{"compound": "Ba6Nb5S17", "space_group": "P1", "method": "r²SCAN", "ΔE_f [eV/atom]": -1.73}
{"compound": "MgGaAl", "space_group": "Pnma", "method": "r²SCAN", "ΔE_f [eV/atom]": -0.12}
{"compound": "Ir2Si", "space_group": "Pnma", "method": "GGA-PBEsol", "ΔE_f [eV/atom]": -0.51}
{"compound": "distrontium germanide", "space_group": "Fm-3m", "method": "r²SCAN", "ΔE_f [eV/atom]": -0.64}
{"compound": "GeSb2Se4", "space_group": "R3m", "method": "HSE06+D3", "ΔE_f [eV/atom]": -0.24}
{"compound": "Mn2VO5", "space_group": "C2/c", "method": "r2SCAN+U", "ΔE_f [eV/atom]": -2.20}
{"compound": "FeRh5Al6", "space_group": "Immm", "method": "r²SCAN", "ΔE_f [eV/atom]": -1.01}
{"compound": "Ca24Co5ScO36", "space_group": "P-3", "method": "r2SCAN+U", "ΔE_f [eV/atom]": -2.75}